Simulation summary

LiUFe₄P₄ [#65]; TM (remark: doubtful: it includes the strain energy of another functional's geometry); enthalpy of mixing ΔH_mix from the I4/mmm end members UFe₂P₂ and LiFe₂P₂: -0.294 meV/atom